First-principles data

With DFT-HSE06, we obtain for Ti on Si's site in diamond cubic Si in Fd-3m (net spin 0 μB at charge 0 and 1 μB at charge -1) (remark: such values missed their lab check) an emission FWHM at 0 K for electron capture in charge state 0 of 0.07 eV and an emission FWHM at 0 K for hole capture in charge state -1 of 0.07 eV.

Calculations on the Be_{Si} defect in α-quartz silica (net spin 1 μB at charge -1 and 0 μB at charge -2) with DD-r2SCAN (remark: such values missed their lab check) yield an emission FWHM at 0 K for electron capture in charge state -1 of 0.79 eV.

With HISS, we obtain for the v_{Zr} defect in baddeleyite (zirconia) (net spin 1 μB at charge -1 and 0 μB at charge -2, in a metastable form at charge -1) (remark: one charge is never the lowest (negative U); the host also self-traps holes; such values missed their lab check) an emission FWHM at 0 K for hole capture in charge state -2 of 0.60 eV.

Calculations on the Pt_{Hf} defect in monoclinic HfZrO4 (HZO) in Pc (net spin 1 μB at charge -1 and 0 μB at charge -2, in a metastable form at charge -2) with DFT-r2SCAN (remark: such values missed their lab check) yield an emission FWHM at 0 K for electron capture in charge state -1 of 0.50 eV.